Computed values

When In3Ga3Sb2As4 in Cm is calculated with LDA, the mixing energy relative to InGaSb2 and InGaAs2 in the R3m structure is 13.98 meV/atom.